Simulation summary

| Crystal | Space group | Theory | Mean distance from the Cd site to its 4 nearest neighbours [Å] |
|---|---|---|---|
| HgCd3S4 | Cm | PBE | 2.571 |
| Cd₇SeSTe₅ | Cm | r²SCAN | 2.774 |